Compound; Space group; Case; Functional; Remark; Principal ⁵³Cr hyperfine value (smallest in size) [MHz]; Principal ⁵³Cr hyperfine value (middle in size) [MHz]; Principal ⁵³Cr hyperfine value (largest in size) [MHz]; Core-polarization part of the isotropic ⁵³Cr hyperfine coupling [MHz]
ordered Hf₀.₅Zr₀.₅O₂; Pc; Cr_{Hf} center, polar orthorhombic phase, Hf and Zr in alternate (001) planes, charge +1, spin 1/2, about C1 symmetry, nucleus: Cr with 6 O at 1.61 to 2.13 Å, part of the defect and with the most spin; HSE06; "transition-metal guests' couplings missed their lab check; may be spin-contaminated; the orbital term is left out, and may be large"; -3.89; 4.83; 81.9; 68.8
C; Fd-3m; Cr on C's site, charge 0, spin 1, about Td symmetry, nucleus: Cr with 12 C at 1.78 to 2.57 Å, part of the defect and with the most spin; HSE06; "transition-metal guests' couplings missed their lab check; the orbital term is left out, and may be large"; 7.29; 7.29; 7.29; 54.1